{"compound": "heavily scandium-doped AlN (P63mc, 2.78% of the aluminum replaced, 1.3×10²¹ dopant atoms/cm³)", "system": "periodically doped with neutral impurities, r2SCAN cell parameters from before doping, excluding SOC", "method": "LAK on r2SCAN geometries", "remark": "not checked against measurements", "calculated band gap of the undoped host [eV]": 5.365, "calculated gap between the doped cell's filled and empty bands (at the sampled k-points) [eV]": 5.416}
{"compound": "Ge:V (Fd-3m, 3.12 at.% substitutional, N_V = 1.4×10²¹ cm⁻³)", "system": "periodically doped with neutral impurities, r2SCAN cell parameters from before doping, excluding SOC, CB edge read at the L point", "method": "HSE06 on r2SCAN geometries", "remark": "not checked against measurements; the band edge that is followed isn't the host's outermost in this method", "calculated band gap of the undoped host [eV]": 0.733}
{"compound": "AlAs (space group F-43m) doped with 3.4×10²⁰ cm⁻³ Ge occupying 1.56% of the As sublattice", "system": "periodically doped with neutral impurities, r2SCAN cell parameters from before doping, excluding SOC", "method": "LAK on r2SCAN geometries", "remark": "not checked against measurements", "calculated band gap of the undoped host [eV]": 2.168}
{"compound": "InGaZnO4 (R3m) with Sn on 25% of the Zn sites (3.1×10²¹ cm⁻³)", "system": "crystal with Ga and Zn in separate layers, periodic array of neutral dopants, at the undoped r2SCAN lattice, site symmetry m, no spin-orbit coupling", "method": "HSE06 on r2SCAN geometries", "remark": "not checked against measurements", "calculated band gap of the undoped host [eV]": 2.996}
{"compound": "InN (P63mc) with S on 2.78% of the N sites (8.9×10²⁰ cm⁻³)", "system": "periodic array of neutral dopants, at the undoped r2SCAN lattice, no spin-orbit coupling", "method": "r²SCAN", "remark": "not checked against measurements", "calculated band gap of the undoped host [eV]": 0.069}
{"compound": "Nb_Ti-doped cubic SrTiO₃ (Pm-3m) at 12.5% Ti-site occupancy (2.1×10^21 cm^-3)", "system": "periodically doped with neutral impurities, r2SCAN cell parameters from before doping, excluding SOC", "method": "TASK on r2SCAN geometries", "remark": "not checked against measurements", "calculated band gap of the undoped host [eV]": 2.708}